Formula	Case	Theory	Remark	Result
amorphous Ga-Zn oxide (Ga:Zn = 1:2)	O atom (bonded to 1 Ga and 2 Zn; 2.92 Å from the defect) at an O vacancy holding two H (charge 0; as two H on metals; the missing O was bonded to 1 Ga and 3 Zn; nearest metals Zn at 2.0 Å, Ga at 2.2 Å, Zn at 2.3 Å, Zn at 2.3 Å and Ga at 3.3 Å)	r2SCAN	such values missed their lab check; a learned potential made the glass	quadrupole coupling C_Q of ¹⁷O 4.38 MHz; field-gradient asymmetry η 0.57
amorphous In-Zn mixed oxide with a molar In-to-Zn ratio of 5:1	O atom (bonded to 3 In and 1 Zn; 3.27 Å from the defect) at an O vacancy (charge +2; the missing O was bonded to 4 In; nearest metals In at 2.3 Å, In at 2.7 Å, In at 2.7 Å, In at 2.8 Å and In at 3.4 Å)	r2SCAN	such values missed their lab check; a learned potential made the glass	quadrupole coupling C_Q of ¹⁷O -2.76 MHz; field-gradient asymmetry η 0.84
a-In–Ga–Zn–O with cation ratio In:Ga:Zn = 4:1:1	O atom (bonded to 4 In; 3.16 Å from the defect) at an O vacancy holding one H (charge +1; as H on metal; the missing O was bonded to 3 In; nearest metals In at 2.1 Å, In at 2.2 Å, In at 2.2 Å, In at 3.0 Å and In at 3.5 Å)	LAK on r2SCAN geometries	such values missed their lab check; a learned potential made the glass	quadrupole coupling C_Q of ¹⁷O 1.30 MHz
amorphous Ga-Zn mixed oxide with a molar Ga-to-Zn ratio of 2:1	O atom (bonded to 3 Ga at 1.83 to 1.99 Å), pristine, quenched model 4	LAK on r2SCAN geometries	such values missed their lab check; a learned potential made the glass	quadrupole coupling C_Q of ¹⁷O 5.28 MHz
amorphous In-Ga mixed oxide with a molar In-to-Ga ratio of 1:2	O atom (bonded to 1 In and 2 Ga; 2.75 Å from the defect) at an O vacancy holding one H (charge -1; as H on metal; the missing O was bonded to 1 In and 2 Ga; nearest metals Ga at 1.5 Å, In at 1.6 Å, Ga at 2.3 Å, Ga at 3.3 Å and In at 3.4 Å)	HSE06 on r2SCAN geometries	such values missed their lab check; a learned potential made the glass; metals trap two of the electrons, and in HSE06 such forms are almost never as stable as charge +1	quadrupole coupling C_Q of ¹⁷O 5.25 MHz
amorphous In-Ga mixed oxide with a molar In-to-Ga ratio of 1:5	O atom (bonded to 1 In and 2 Ga at 1.81 to 2.10 Å), pristine, quenched model 7	LAK on r2SCAN geometries	such values missed their lab check; a learned potential made the glass	quadrupole coupling C_Q of ¹⁷O 4.54 MHz
a-In–Ga–Zn–O with cation ratio In:Ga:Zn = 3:2:1	O atom (bonded to 3 In at 2.00 to 2.14 Å), pristine, quenched model 6	r2SCAN with semicore states	such values missed their lab check; a learned potential made the glass	quadrupole coupling C_Q of ¹⁷O 3.54 MHz
amorphous In-Ga-Zn oxide (In:Ga:Zn = 1:4:1)	O atom (bonded to 3 Ga; 3.43 Å from the defect) at interstitial H (charge +1; as a hydroxyl; nearest metals Ga at 2.4 Å, Ga at 2.4 Å, Ga at 2.8 Å, Zn at 3.0 Å and Ga at 3.1 Å)	r2SCAN	such values missed their lab check; a learned potential made the glass	quadrupole coupling C_Q of ¹⁷O 6.17 MHz; field-gradient asymmetry η 0.17
a-InGaZnO4 cooled at a rate of 3 × 10¹² K/s	O atom (bonded to 1 In, 1 Ga and 2 Zn; 3.85 Å from the defect) at interstitial H (charge +1; as a hydroxyl; nearest metals Ga at 2.4 Å, Zn at 2.5 Å, In at 2.9 Å, Zn at 3.0 Å and Ga at 3.3 Å)	LAK on r2SCAN geometries	such values missed their lab check; a learned potential made the glass	quadrupole coupling C_Q of ¹⁷O -3.40 MHz
a-In–Ga–Zn–O with cation ratio In:Ga:Zn = 5:1:3	O atom (bonded to 2 In and 2 Zn at 1.97 to 2.15 Å), pristine, quenched model 6	r2SCAN with semicore states	such values missed their lab check; a learned potential made the glass	quadrupole coupling C_Q of ¹⁷O 3.59 MHz
amorphous In-Ga-Zn oxide (In:Ga:Zn = 2:3:1)	O atom (bonded to 1 In, 1 Ga and 2 Zn at 1.91 to 2.20 Å), defect-free, quenched sample 3	LAK on r2SCAN geometries	such values missed their lab check; a learned potential made the glass	quadrupole coupling C_Q of ¹⁷O 2.24 MHz
a-In–Ga–Zn–O with cation ratio In:Ga:Zn = 1:3:6	O atom (neighbours Zn at 1.90 Å (which has 4 O), Zn at 1.97 Å (4 O), Zn at 2.00 Å (4 O), Zn at 2.09 Å (5 O); 3.06 Å from the defect) at an O vacancy with one H 4.0 Å away (charge -1; as H on metal; the missing O was bonded to 2 Ga and 2 Zn; the metals nearest to the vacant site are Ga at 1.3 Å, Zn at 1.8 Å, Zn at 2.0 Å, Zn at 3.1 Å and Ga at 3.6 Å)	LAK on r2SCAN geometries	such values missed their lab check; a learned potential made the glass; metals trap two of the electrons, and in HSE06 such forms are almost never as stable as charge +1; includes a lasting rearrangement of the glass	quadrupole coupling C_Q of ¹⁷O 1.98 MHz; field-gradient asymmetry η 0.15
amorphous In-Ga mixed oxide with a molar In-to-Ga ratio of 1:1	O atom (bonded to 2 In and 1 Ga; 3.00 Å from the defect) at an O vacancy with one H 3.0 Å away (charge +1; as H on metal; the missing O was bonded to 2 In and 2 Ga; the metals nearest to the vacant site are In at 2.2 Å, Ga at 2.4 Å, Ga at 2.4 Å, In at 2.8 Å and Ga at 3.4 Å)	r2SCAN	such values missed their lab check; a learned potential made the glass	quadrupole coupling C_Q of ¹⁷O 5.98 MHz; field-gradient asymmetry η 0.73
a-In–Ga–Zn–O with cation ratio In:Ga:Zn = 1:2:1	O atom (bonded to 2 In and 2 Zn at 1.96 to 2.22 Å), pristine, quenched model 7	LAK on r2SCAN geometries	such values missed their lab check; a learned potential made the glass	quadrupole coupling C_Q of ¹⁷O -1.81 MHz
amorphous Ga-Zn oxide (Ga:Zn = 1:1)	O atom (bonded to 1 Ga and 2 Zn at 1.80 to 1.94 Å) (the higher in coupling of 2 such), defect-free, quenched sample 7	r2SCAN with semicore states	such values missed their lab check; a learned potential made the glass	quadrupole coupling C_Q of ¹⁷O 4.49 MHz
amorphous In-Zn mixed oxide with a molar In-to-Zn ratio of 1:1	O atom (bonded to 3 In and 1 Zn; 3.19 Å from the defect) at interstitial H (charge +1; as a hydroxyl; nearest metals In at 2.4 Å, Zn at 2.4 Å, In at 2.7 Å, Zn at 2.7 Å and In at 2.7 Å)	HSE06 on r2SCAN geometries	such values missed their lab check; a learned potential made the glass	quadrupole coupling C_Q of ¹⁷O -3.10 MHz
amorphous In-Ga-Zn oxide (In:Ga:Zn = 1:1:4)	O atom (bonded to 1 In and 3 Zn; 2.73 Å from the defect) at an O vacancy holding one H (charge -1; as H on metal; the missing O was bonded to 1 In and 3 Zn; nearest metals Zn at 1.7 Å, Zn at 1.9 Å, Zn at 2.0 Å, In at 2.4 Å and Zn at 3.6 Å)	r2SCAN	such values missed their lab check; a learned potential made the glass; it may ionize in a larger cell; metals trap two of the electrons, and in HSE06 such forms are almost never as stable as charge +1; includes a lasting rearrangement of the glass	quadrupole coupling C_Q of ¹⁷O 3.88 MHz; field-gradient asymmetry η 0.28
amorphous In-Zn oxide (In:Zn = 2:1)	O atom (bonded to 3 In and 1 Zn; 2.76 Å from the defect) at an O vacancy holding one H (charge -1; as H on metal; the missing O was bonded to 4 In; nearest metals In at 1.7 Å, In at 2.4 Å, In at 2.5 Å, In at 2.5 Å and Zn at 2.8 Å)	LAK on r2SCAN geometries	such values missed their lab check; a learned potential made the glass; it may ionize in a larger cell; metals trap two of the electrons, and in HSE06 such forms are almost never as stable as charge +1; includes a lasting rearrangement of the glass	quadrupole coupling C_Q of ¹⁷O -1.74 MHz
amorphous Ga-Zn oxide (Ga:Zn = 5:1)	O atom (bonded to 2 Ga and 1 Zn; 2.66 Å from the defect) at an O vacancy holding one H (charge +1; as H on metal; the missing O was bonded to 3 Ga; nearest metals Ga at 1.9 Å, Ga at 2.0 Å, Ga at 2.3 Å, Ga at 3.4 Å and Ga at 3.4 Å)	LAK on r2SCAN geometries	such values missed their lab check; a learned potential made the glass	quadrupole coupling C_Q of ¹⁷O 5.34 MHz
amorphous In-Ga mixed oxide with a molar In-to-Ga ratio of 2:1	O atom (bonded to 1 In and 2 Ga at 1.86 to 2.22 Å), pristine, quenched model 8	LAK on r2SCAN geometries	such values missed their lab check; a learned potential made the glass	quadrupole coupling C_Q of ¹⁷O 4.54 MHz
a-In–Ga–Zn–O with cation ratio In:Ga:Zn = 3:1:1	O atom (bonded to 2 In and 1 Ga; 3.00 Å from the defect) at interstitial H (charge -1; as H on metal; nearest metals Zn at 1.6 Å, In at 2.3 Å, In at 2.6 Å, Zn at 3.7 Å and Ga at 3.7 Å)	HSE06 on r2SCAN geometries	such values missed their lab check; a learned potential made the glass; usually not the lowest form at this charge; includes a lasting rearrangement of the glass	quadrupole coupling C_Q of ¹⁷O 4.68 MHz
amorphous In-Ga-Zn oxide (In:Ga:Zn = 2:1:3)	O atom (bonded to 2 In, 1 Ga and 1 Zn; 2.89 Å from the defect) at an O vacancy holding one H (charge +1; as H on metal; the missing O was bonded to 2 In and 2 Zn; nearest metals Zn at 2.0 Å, In at 2.1 Å, In at 2.4 Å, Zn at 2.5 Å and Zn at 3.5 Å)	LAK on r2SCAN geometries	such values missed their lab check; a learned potential made the glass	quadrupole coupling C_Q of ¹⁷O 1.69 MHz
a-In–Ga–Zn–O with cation ratio In:Ga:Zn = 1:1:2	O atom (bonded to 1 Ga and 2 Zn; 2.80 Å from the defect) at an O vacancy with one H 2.2 Å away (charge -1; as H on metal; the missing O was bonded to 2 Ga and 1 Zn; the metals nearest to the vacant site are Ga at 1.6 Å, Zn at 1.7 Å, Ga at 2.7 Å, Zn at 3.1 Å and Zn at 3.2 Å)	r2SCAN	such values missed their lab check; a learned potential made the glass; metals trap two of the electrons, and in HSE06 such forms are almost never as stable as charge +1; includes a lasting rearrangement of the glass	quadrupole coupling C_Q of ¹⁷O 5.09 MHz; field-gradient asymmetry η 0.82
amorphous In-Zn mixed oxide with a molar In-to-Zn ratio of 1:3	O atom (bonded to 4 Zn; 2.88 Å from the defect) at interstitial H (charge +1; as a hydroxyl; nearest metals Zn at 2.3 Å, Zn at 2.4 Å, In at 2.6 Å, In at 2.8 Å and In at 2.9 Å)	HSE06 on r2SCAN geometries	such values missed their lab check; a learned potential made the glass	quadrupole coupling C_Q of ¹⁷O 1.74 MHz
In2O3 in the amorphous state	O atom (bonded to 4 In; 3.42 Å from the defect) at interstitial H (charge -1; as a hydroxyl; nearest metals In at 2.3 Å, In at 2.6 Å, In at 2.7 Å, In at 2.9 Å and In at 3.0 Å)	HSE06 on r2SCAN geometries	such values missed their lab check; a learned potential made the glass; metals trap two of the electrons, and in HSE06 such forms are almost never as stable as charge +1; includes a lasting rearrangement of the glass	quadrupole coupling C_Q of ¹⁷O -2.39 MHz
Ga2O3 in the amorphous state	O atom (bonded to 3 Ga at 1.85 to 1.95 Å), pristine, quenched model 5	r2SCAN with semicore states	such values missed their lab check; a learned potential made the glass	quadrupole coupling C_Q of ¹⁷O 4.92 MHz
a-In–Ga–Zn–O with cation ratio In:Ga:Zn = 5:1:6	O atom (bonded to 2 In and 1 Zn at 1.98 to 2.06 Å), pristine, quenched model 5	LAK on r2SCAN geometries	such values missed their lab check; a learned potential made the glass	quadrupole coupling C_Q of ¹⁷O 3.99 MHz
amorphous In-Zn oxide (In:Zn = 1:2)	O atom (bonded to 1 In and 3 Zn; 2.53 Å from the defect) at interstitial H (charge -1; as H on metal; nearest metals Zn at 1.8 Å, In at 2.0 Å, In at 2.1 Å, Zn at 2.9 Å and Zn at 2.9 Å)	r2SCAN	such values missed their lab check; a learned potential made the glass; usually not the lowest form at this charge; includes a lasting rearrangement of the glass	quadrupole coupling C_Q of ¹⁷O -3.02 MHz; field-gradient asymmetry η 0.85